Simulation summary

InAlAsSb (space group P2221) by LDA (remark: without LO-TO splitting) → top zone-centre optical mode 330 cm-1
Sr6ZrO8 (space group Fm-3m), +1.5% uniaxial strain along [111] by GGA-PBEsol (remark: without LO-TO splitting) → top zone-centre optical mode 561 cm-1
ZnYPd$_2$ (space group P4/mmm) by PET-OMat-S (machine-learned potential) (remark: without LO-TO splitting) → top zone-centre optical mode 204 cm-1
BaNi2P2 (space group I4/mmm), at 1.5 GPa by HSE (remark: doubtful: it relaxed to a cell whose proportions differ from the given one's by over 8%; without LO-TO splitting) → top zone-centre optical mode 343 cm-1